Simulation summary

* NiPt2B (Pnma): r²SCAN 3d-projected electron count per Ni site in the occupied bands 8.8, Ni 3d-band center vs. E_F (occupied states) -1.75 eV, 5d-projected electron count per Pt site in the occupied bands 8.9, Pt 5d-band center vs. E_F (occupied states) -4.00 eV, 2p-projected electron count per B site in the occupied bands 2.6, B 2p-band center vs. E_F (occupied states) -5.50 eV
* CuInZrTe3 (Cmcm): r²SCAN+rVV10 3d-projected electron count per Cu site in the occupied bands 9.8, Cu 3d-band center vs. E_F (occupied states) -3.03 eV, 5s-projected electron count per In site in the occupied bands 1.8, In 5s-band center vs. E_F (occupied states) -4.01 eV, 5p-projected electron count per In site in the occupied bands 1.2, 4d-projected electron count per Zr site in the occupied bands 2.9
* CeNa2PaS4 (P2/m): r²SCAN 5d-projected electron count per Ce site in the occupied bands 1.8, 4f-projected electron count per Ce site in the occupied bands 1.2, Ce 4f-band center vs. E_F (occupied states) -0.89 eV, 6d-projected electron count per Pa site in the occupied bands 2.3, 5f-projected electron count per Pa site in the occupied bands 1.9, Pa 5f-band center vs. E_F (occupied states) -1.06 eV
* PdPt3Sb4Sr2 (P-4m2): r²SCAN 4d-projected electron count per Pd site in the occupied bands 9.4, Pd 4d-band center vs. E_F (occupied states) -3.07 eV, 5d-projected electron count per Pt site in the occupied bands 9.2, Pt 5d-band center vs. E_F (occupied states) -3.60 eV, 5s-projected electron count per Sb site in the occupied bands 1.7, Sb 5s-band center vs. E_F (occupied states) -9.83 eV
* CuGa2Ir4Mn (P4/mmm): r²SCAN 3d-projected electron count per Mn site in the occupied bands 5.5, Mn 3d-band center vs. E_F (occupied states) -3.05 eV, 5d-projected electron count per Ir site in the occupied bands 8.1, Ir 5d-band center vs. E_F (occupied states) -3.07 eV, 3d-projected electron count per Cu site in the occupied bands 9.7, Cu 3d-band center vs. E_F (occupied states) -2.61 eV
* NiPd2Zn3Zr3 (P-62m): r²SCAN 4d-projected electron count per Zr site in the occupied bands 3.2, Zr 4d-band center vs. E_F (occupied states) -2.24 eV, 3d-projected electron count per Ni site in the occupied bands 9.0, Ni 3d-band center vs. E_F (occupied states) -1.91 eV, 4d-projected electron count per Pd site in the occupied bands 9.2, Pd 4d-band center vs. E_F (occupied states) -4.09 eV
* Ca8Sn2Zn (C2/m): r²SCAN 3d-projected electron count per Zn site in the occupied bands 10, Zn 3d-band center vs. E_F (occupied states) -7.10 eV, 5s-projected electron count per Sn site in the occupied bands 1.7, Sn 5s-band center vs. E_F (occupied states) -7.45 eV, 5p-projected electron count per Sn site in the occupied bands 4.5, Sn 5p-band center vs. E_F (occupied states) -2.00 eV
* AgBa2Ga3In4 (P-4m2): r²SCAN 5p-projected electron count per Ba site in the occupied bands 5.9, Ba 5p-band center vs. E_F (occupied states) -13.87 eV, 4d-projected electron count per Ag site in the occupied bands 9.8, Ag 4d-band center vs. E_F (occupied states) -4.93 eV, 5s-projected electron count per In site in the occupied bands 1.2, In 5s-band center vs. E_F (occupied states) -5.64 eV
* AlGe4La2Pd3 (P-4m2): r²SCAN 3p-projected electron count per Al site in the occupied bands 2.0, Al 3p-band center vs. E_F (occupied states) -4.22 eV, 4s-projected electron count per Ge site in the occupied bands 1.4, Ge 4s-band center vs. E_F (occupied states) -8.85 eV, 4p-projected electron count per Ge site in the occupied bands 2.8, Ge 4p-band center vs. E_F (occupied states) -3.23 eV
* Co2Li5MnO8 (P1): r²SCAN+U 3d-projected electron count per Co site in the occupied bands 7.1, occupied Co 3d band center relative to the valence band maximum -2.78 eV, 3d-projected electron count per Mn site in the occupied bands 4.8, occupied Mn 3d band center relative to the valence band maximum -3.96 eV, 2p-projected electron count per O site in the occupied bands 5.1, occupied O 2p band center relative to the valence band maximum -2.89 eV
* La2Pd5Pt5 (Pmmm): r²SCAN 5d-projected electron count per Pt site in the occupied bands 9.0, Pt 5d-band center vs. E_F (occupied states) -3.22 eV
* TaFe2Pt (I-4m2): r²SCAN 5d-projected electron count per Ta site in the occupied bands 4.1, Ta 5d-band center vs. E_F (occupied states) -3.11 eV, 3d-projected electron count per Fe site in the occupied bands 6.7, Fe 3d-band center vs. E_F (occupied states) -2.63 eV, 5d-projected electron count per Pt site in the occupied bands 8.9, Pt 5d-band center vs. E_F (occupied states) -4.43 eV
* CaFeO14P4V (P1): r²SCAN+U 2p-projected electron count per O site in the occupied bands 5.0, occupied O 2p band center relative to the valence band maximum -4.72 eV
* CeY2Pb7 (Cmmm): r²SCAN 6s-projected electron count per Pb site in the occupied bands 1.6, Pb 6s-band center vs. E_F (occupied states) -8.53 eV, 6p-projected electron count per Pb site in the occupied bands 2.5, Pb 6p-band center vs. E_F (occupied states) -2.39 eV
* Cs4O5Po (I4): r²SCAN 5p-projected electron count per Cs site in the occupied bands 5.9, occupied Cs 5p band center relative to the valence band maximum -7.47 eV, 6p-projected electron count per Po site in the occupied bands 1.5, occupied Po 6p band center relative to the valence band maximum -3.74 eV, 2p-projected electron count per O site in the occupied bands 5.1, occupied O 2p band center relative to the valence band maximum -1.30 eV
* Co3Si (P6_3/mmc): r²SCAN 3d-projected electron count per Co site in the occupied bands 7.9, Co 3d-band center vs. E_F (occupied states) -2.59 eV, 3p-projected electron count per Si site in the occupied bands 3.1, Si 3p-band center vs. E_F (occupied states) -5.11 eV
* LaO4RhSr (I4mm): r²SCAN 5d-projected electron count per La site in the occupied bands 1.2, La 5d-band center vs. E_F (occupied states) -4.29 eV, 4f-projected electron count per La site in the occupied bands 0.2, La 4f-band center vs. E_F (occupied states) -3.34 eV, 4d-projected electron count per Rh site in the occupied bands 7.3, Rh 4d-band center vs. E_F (occupied states) -3.20 eV
* LaMgRh2Si2 (P-3m1): r²SCAN 5d-projected electron count per La site in the occupied bands 2.2, La 5d-band center vs. E_F (occupied states) -2.18 eV, 4f-projected electron count per La site in the occupied bands 0.1, La 4f-band center vs. E_F (occupied states) -1.60 eV, 4d-projected electron count per Rh site in the occupied bands 8.5, Rh 4d-band center vs. E_F (occupied states) -3.04 eV
* PdCuIn4 (P4/mmm): r²SCAN 5p-projected electron count per In site in the occupied bands 2.0, In 5p-band center vs. E_F (occupied states) -3.27 eV
* BaCaCdBi2 (Cmc21): r²SCAN+rVV10 5p-projected electron count per Ba site in the occupied bands 6.0, occupied Ba 5p band center relative to the valence band maximum -14.11 eV, 4d-projected electron count per Cd site in the occupied bands 10, occupied Cd 4d band center relative to the valence band maximum -9.10 eV, 6s-projected electron count per Bi site in the occupied bands 1.8, occupied Bi 6s band center relative to the valence band maximum -10.67 eV
* MgSe2 (P6_3/mmc): r²SCAN+rVV10 4p-projected electron count per Se site in the occupied bands 4.7, occupied Se 4p band center relative to the valence band maximum -2.94 eV
* CuGaPd2 (P4/mmm): r²SCAN 4p-projected electron count per Ga site in the occupied bands 2.1, Ga 4p-band center vs. E_F (occupied states) -4.31 eV
* Sc2MgZr (R3m): r²SCAN 3d-projected electron count per Sc site in the occupied bands 1.9, Sc 3d-band center vs. E_F (occupied states) -1.04 eV, 4d-projected electron count per Zr site in the occupied bands 3.2, Zr 4d-band center vs. E_F (occupied states) -1.27 eV
* Ce3O8Pu (R-3m): r²SCAN+U 5d-projected electron count per Ce site in the occupied bands 1.3, occupied Ce 5d band center relative to the valence band maximum -3.40 eV, 4f-projected electron count per Ce site in the occupied bands 0.8, occupied Ce 4f band center relative to the valence band maximum -1.84 eV, 6d-projected electron count per Pu site in the occupied bands 1.3, occupied Pu 6d band center relative to the valence band maximum -3.50 eV